Simulation summary

compound, symmetry, case, theory, result
La1 Na2 S3 Sc1 Se1, "Pm, No. 6", "biaxial ε_∥ = +1%, (010) plane", vdW-DF3-opt2, strain energy per atom 1.263 meV atom⁻¹; mean in-plane normal stress in the tension-positive convention 0.901 GPa
Ir1 Nb1 Ta1 Ti1, "F-43m, No. 216", "biaxial ε_∥ = -0.5%, (001) plane", PET-MAD-S 1.6 (machine-learned potential), strain energy per atom 0.780 meV atom⁻¹; mean in-plane normal stress in the tension-positive convention -1.499 GPa
Ag2 Au3, "C2/m, No. 12", "biaxial ε_∥ = +1.2%, (001) plane", EAM (force field), strain energy per atom 1.683 meV atom⁻¹; mean in-plane normal stress in the tension-positive convention 1.279 GPa
F6 Sn1 Zn1, "R-3, No. 148", "biaxial ε_∥ = +3%, (0001) plane", PET-OMat-S (machine-learned potential), strain energy per atom 1.695 meV atom⁻¹; mean in-plane normal stress in the tension-positive convention 0.668 GPa
RbLiZnS2, C2/c, +3% biaxial strain in the (100) plane, OFR2, strain energy per atom 7.249 meV atom⁻¹; mean in-plane normal stress in the tension-positive convention 1.673 GPa
NbRhSn, F-43m, +1.5% uniaxial strain along [111], PBEsol, strain energy per atom 2.426 meV atom⁻¹; uniaxial stress σ (positive in tension) 2.770 GPa
rocksalt TiC, -, [111] axis strained uniaxially by +1%, MEAM (force field), strain energy per atom 1.097 meV atom⁻¹; uniaxial stress σ (positive in tension) 3.253 GPa
Ge3 Se1 Sn1 Te3, "Pm, No. 6", "biaxial ε_∥ = -0.5%, (001) plane", r2SCAN+rVV10, strain energy per atom 0.348 meV atom⁻¹; mean in-plane normal stress in the tension-positive convention -0.396 GPa
Al1 B1 Ga2 P4, "R3m, No. 160", "under biaxial strain of -2.25% in the (11-20) plane, other dimensions fixed", GFN1-xTB (tight binding), strain energy per atom 13.35 meV atom⁻¹; mean in-plane normal stress in the tension-positive convention -5.113 GPa
Cd3 S1 Te3 Zn1, "R3m, No. 160", "under biaxial strain of +3% in the (11-20) plane, other dimensions fixed", PET-OMat-S+D3(BJ) (machine-learned potential), strain energy per atom 16.56 meV atom⁻¹; mean in-plane normal stress in the tension-positive convention 2.711 GPa
Ca1 Sb1 Sn2, "P4/mmm, No. 123", "under biaxial strain of -4.5% in the (001) plane, other dimensions fixed", PET-OMat-S (machine-learned potential), strain energy per atom 36.41 meV atom⁻¹; mean in-plane normal stress in the tension-positive convention -5.181 GPa
Ag1 Al2 Cu1 Te4, "I-4, No. 82", "under biaxial strain of +3% in the (100) plane, other dimensions fixed", PET-OMAD-S (machine-learned potential), strain energy per atom 16.41 meV atom⁻¹; mean in-plane normal stress in the tension-positive convention 2.884 GPa